First-principles data

Task: estimate the HSE06 hybrid DFT result for MnFeNiGa (F-43m) (at 10 GPa) (remark: doubtful: the run may have ended in a false, metastable or unconverged electronic or spin state; without LO-TO splitting).
Answer: ω_max(Γ) 296 cm^-1

Task: estimate the PET-OMat-S (machine-learned potential) result for In2Ga3NAs4 (R3m) (+3% biaxial strain in the (0001) plane) (remark: without LO-TO splitting).
Answer: ω_max(Γ) 543 cm^-1

Task: estimate the MACE-MPA-0 (machine-learned potential) result for NaZnCl3 (R-3) (remark: without LO-TO splitting).
Answer: ω_max(Γ) 240 cm^-1

Q: What does DFT (PBEsol) give for Au3PSe4 (I-42m) (remark: without LO-TO splitting)?
A: The ω_max(Γ) is 320 cm^-1.

Task: estimate the GAM result for LiIrSe2 (P-3m1) (remark: without LO-TO splitting).
Answer: ω_max(Γ) 192 cm^-1

Task: estimate the r2SCAN meta-GGA result for InAl5As6 (C222) (remark: without LO-TO splitting).
Answer: ω_max(Γ) 386 cm^-1

Task: estimate the r2SCAN meta-GGA result for scandium niobate (C2/c) (on the lattice of LuNbO4) (remark: without LO-TO splitting).
Answer: ω_max(Γ) 777 cm^-1

Q: What does DFT (PBEsol) give for In3YSb2Te6 (Cm) (remark: without LO-TO splitting)?
A: The ω_max(Γ) is 160 cm^-1.

Q: What does r2SCAN meta-GGA give for KBrCl2 (P6_3/mmc) (remark: without LO-TO splitting)?
A: The ω_max(Γ) is 301 cm^-1.

Task: estimate the DFT (PBEsol) result for Rb2KTlI4 (P2/m) (-2.4% uniaxial strain along [100]) (remark: without LO-TO splitting).
Answer: ω_max(Γ) 108 cm^-1

Task: estimate the r2SCAN meta-GGA result for SnGe2STe2 (P3m1) (at 2 GPa) (remark: without LO-TO splitting).
Answer: ω_max(Γ) 221 cm^-1

Q: What does MACE-MPA-0 (machine-learned potential) give for CaAgO2 (P4/mmm) (remark: without LO-TO splitting)?
A: The ω_max(Γ) is 574 cm^-1.